We ran r2SCAN on K3Na3SbAs2H3 in R3 and found that its density is 2.433 g/cm³, its mean distance to the nearest neighbour is 2.298 Å, its lattice constant a is 8.991 Å, its lattice constant c is 13.48 Å, its mean distance from Sb to its nearest neighbour is 1.739 Å and its mean distance from As to its nearest neighbour is 1.544 Å.